DFT-PBEsol gives the (10-10) facet of hexagonal CSi (P6<sub>3</sub>/mmc) (film thickness 4.9 Å) a surface energy γ of 2.90 J m-2. Experiment gives CSi (hexagonal, P63mc) a mean surface energy of 3 J/m².
DFT (r2SCAN) gives the (001) facet of α-cristobalite O<sub>2</sub>Si (P4<sub>1</sub>2<sub>1</sub>2) (film thickness 21.1 Å) a surface energy γ of 2.21 J m-2. Experiment gives O2Si (amorphous) a mean surface energy of 0.259 J/m² (296 K, heat of solution).
DFT-PBE gives the (100) surface of LaPdGa3 (I-4m2) (6.3 Å film) (remark: doubtful: it includes the strain energy of another functional's geometry) a surface energy γ of 1.10 J m-2.
RPBE predicts that the (10-10) facet of rhombohedral ordered Ga<sub>0.5</sub>Al<sub>0.5</sub> (R-3m) (film thickness 6.7 Å) (remark: doubtful: it includes the strain energy of another functional's geometry) has a surface energy γ of 0.47 J m-2.
DFT-PBEsol predicts that the (001) facet of monoclinic CuNi<sub>3</sub>Pt<sub>2</sub> (P2/m) (film thickness 6.2 Å) (remark: doubtful: it includes the strain energy of another functional's geometry) has a surface energy γ of 2.17 J m-2.
PBE+D3(BJ) predicts that the (110) facet of cubic Cl<sub>6</sub>CsKSn (F-43m) (film thickness 14.9 Å) (remark: doubtful: it includes the strain energy of another functional's geometry) has a surface energy γ of 0.18 J m-2.
DFT (r2SCAN) gives the (100) facet of orthorhombic HfN<sub>4</sub>Nb<sub>3</sub> (Imm2) (film thickness 7.5 Å) (remark: doubtful: it includes the strain energy of another functional's geometry) a surface energy γ of 2.66 J m-2.
DFT (r2SCAN) predicts that the (100) facet of orthorhombic Si<sub>2</sub>TiV (Immm) (film thickness 6.8 Å) (remark: doubtful: it includes the strain energy of another functional's geometry) has a surface energy γ of 1.88 J m-2.